First-principles data

1. MgO (Fm-3m), Ga on Mg's site next to Li on Mg's site, charge -1, spin 1/2, about C2v symmetry, nucleus: Mg with 6 O at 2.05 to 2.11 Å, 4.23 Å from the atom with the most spin, mean of 2 alike: DD-PBE0 on HSE06 geometries (remark: this charge is never the stable one) quadrupole coupling eQVzz/h of ²⁵Mg -2.22 MHz, net spin on the atom (in its Voronoi cell) 0.009 electrons
2. α-Al2O3 (R-3c), pair made of a Mg substitutional on Al and a C substitutional on O, charge 0, spin 1/2, about C1 symmetry, nucleus: Mg with 5 O at 1.94 to 2.17 Å, part of the defect, 2.44 Å from the atom with the most spin: hybrid DFT (HSE06) quadrupole coupling eQVzz/h of ²⁵Mg 7.66 MHz, field-gradient asymmetry η 0.40, net spin on the atom (in its Voronoi cell) 0.028 electrons, net s spin on the atom (in its PAW sphere) 0.001 electrons, net p spin on the atom (in its PAW sphere) 0.003 electrons, net d spin on the atom (in its PAW sphere) 0.003 electrons